DFT-r2SCAN predicts that NaAc(CO3)2 (Pmc21) has a mean electron mass of 0.90 electron masses. DFT-r2SCAN predicts that potassium neodymium tetraphosphate (C2/c) has an electron mass (along b) of 0.50 m_e, an electron mass (at 10° from a) of 0.53 m_e and an electron mass (at 10° from the normal to the ab plane) of 0.57 m_e.